First-principles data

* rhombohedral CaPb2As2 (space group R-3m): r²SCAN+rVV10 formation enthalpy -0.65 eV per atom
* monoclinic Na2AgHgCl6 (space group P2_1/c): a test of r²SCAN+rVV10's magnetic order (no splitting calculated) HSE06-calculated average altermagnetic (AM) splitting of opposite-spin bands 0.000 eV
* PrCo4B4 (space group P42/n): PBE compression modulus 210 GPa
* orthorhombic UIrS3 (space group Pnma): PBE formation enthalpy -0.89 eV per atom